DFT results

When SnCu4Sb (space group No. 216) is calculated with r²SCAN, the N(E_F) including spin-orbit coupling is 0.29 per eV per atom.
When Tl2CdBr3F (space group Immm) is calculated with r²SCAN+rVV10, the calculated lowest direct bandgap is 3.09 eV and the calculated band gap with SOC is 2.55 eV.
When Co4Sc5Si10 (space group No. 127) is calculated with r²SCAN, the CIE L* is 75, the redness (a*) is 2, the CIELAB b* is 1 and the CIELAB chroma is 3.
When C13H4F5N (space group No. 2) is calculated with r²SCAN+rVV10, the electron effective mass m* is 4.00 m₀.
We ran r²SCAN on Pd2CuS4 (space group No. 65) and found that its real permittivity ε′ at 633 nm is 1.9 and its imaginary permittivity ε″ at 633 nm is 23.
We ran r²SCAN on SnAu6Ba2Si (space group No. 166) and found that its plasma frequency ω_p is 4.20 eV, its rms electron group velocity at E_F is 7.02 ×10⁵ m/s, its product of electrical resistivity ρ and carrier mean free path λ is 20.5 ×10⁻¹⁶ Ω m², its min. plasma freq. is 4.00 eV, its maximum plasma energy ħω_p is 4.30 eV and its ρ_0λ along the best axis is 20.0 ×10⁻¹⁶ Ω m².
When Al3La2Li (space group No. 166) is calculated with r²SCAN, the La 5d PDOS per atom integrated over occupied states is 2.4, the La 5d-band center vs. E_F (occupied states) is -1.70 eV, the La 4f PDOS per atom integrated over occupied states is 0.1, the La 4f-band center vs. E_F (occupied states) is -1.08 eV, the Al 3p PDOS per atom integrated over occupied states is 2.2 and the Al 3p-band center vs. E_F (occupied states) is -2.13 eV.
When Ta2AgBa3O9 (space group No. 12) is calculated with r²SCAN, the O 2p PDOS per atom integrated over occupied states is 5.1 and the occupied O 2p band centre relative to the VBM is -2.70 eV.
We ran r²SCAN+U on NpMnSrO5 (space group No. 2) and found that its electron effective mass m* is 3.00 m₀.
We ran r²SCAN on AlZn2Ni2 (space group No. 74) and found that its shear modulus is 65.1 GPa, its elastic modulus (E) is 163 GPa, its Poisson ratio (ν) is 0.25, its density is 6.89 g cm⁻³, its bulk modulus −V(∂P/∂V) is 106 GPa and its universal anisotropy index A^U is 0.80.
We ran r²SCAN on Ho2Si2O7 (space group No. 62) and found that its electron effective mass m* is 0.46 m₀.
We ran r²SCAN on AlZn8Pt6 (space group No. 148) and found that its CIE L* is 80, its redness (a*) is 7, its CIELAB b* is -2 and its CIELAB chroma is 7.